First-principles data

VFeSb(110)/monoclinic HfO2(10-1) interface by r²SCAN+rVV10 -> work of interfacial separation 1.58 J/m2, minimum distance across the interface d_min 1.79 angstrom, dipole-induced potential shift at the interface 0.515 eV
Ca(OH)2 on SnSe2 by r²SCAN+rVV10 with HSE06 band edges (remark: this method failed a lab check: barrier for holes) -> valence-band edge of SnSe2 above that of Ca(OH)2 -0.303 eV
BaPd(010)/NbFeSb(110) interface by r²SCAN+rVV10 (remark: this method failed a lab check: work of separation) -> work of interfacial separation 1.54 J/m2
Fm-3m NaH(100) on F-43m CdTe(110) by r²SCAN+rVV10 with HSE06 band edges -> valence-band edge of NaH above that of CdTe -1.32 eV, conduction-band edge of NaH above that of CdTe 2.28 eV
Fm-3m CrN(100) on I41/amd ZrSiO4(110) by r²SCAN+rVV10 -> work of interfacial separation 1.33 J/m2, minimum distance across the interface d_min 1.88 angstrom, dipole-induced potential shift at the interface -1.04 eV
Pt(111)/ZnO2H2(001) interface, lattice match 2 by r²SCAN+rVV10 -> minimum distance across the interface d_min 2.05 angstrom, dipole-induced potential shift at the interface -0.262 eV
TiAl(101)/PbTi3O7(001) interface by r²SCAN+rVV10 -> minimum distance across the interface d_min 1.84 angstrom, dipole-induced potential shift at the interface 1.08 eV
film of Ge4As2Te7(0001) on CaMg2Sb2(0001) by r²SCAN+rVV10 with HSE06 band edges -> valence-band edge of Ge4As2Te7 above that of CaMg2Sb2 -0.332 eV, conduction-band edge of Ge4As2Te7 above that of CaMg2Sb2 -1.34 eV